At the DFT (r2SCAN) level, Sc3Ga3Al (C2/m) shows a logarithmic derivative of the magnetic moment with respect to volume of 0.73 and a B of 86.3 GPa.

At the r2SCAN+rVV10 level, Cs2Sc2UTe6 (C2/m) shows a number of 5p electrons per cesium atom in filled states of 6.0, a barycentre of the filled part of the Cs 5p band referenced to the valence band edge Ev of -9.12 eV, a number of 3d electrons per scandium atom in filled states of 1.6, a number of 6d electrons per uranium atom in filled states of 2.4, a number of 5f electrons per uranium atom in filled states of 2.9 and a barycentre of the filled part of the U 5f band referenced to the valence band edge Ev of -0.69 eV.

According to DFT (r2SCAN), Hf2VIn (P4/mmm) has an elastic constant C11 of 159 GPa, an elastic constant C12 of 99.8 GPa, an elastic constant C13 of 96.9 GPa, an elastic constant C33 of 145 GPa, an elastic constant C44 of 78.7 GPa and an elastic constant C66 of 79.3 GPa.

At the r2SCAN+rVV10 level, C18H14N2O (C2/c) shows a number of 2p electrons per carbon atom in filled states of 2.8, a barycentre of the filled part of the C 2p band referenced to the valence band edge Ev of -4.98 eV, a number of 1s electrons per hydrogen atom in filled states of 0.7, a barycentre of the filled part of the H 1s band referenced to the valence band edge Ev of -6.11 eV, a number of 2p electrons per oxygen atom in filled states of 4.2 and a barycentre of the filled part of the O 2p band referenced to the valence band edge Ev of -5.89 eV.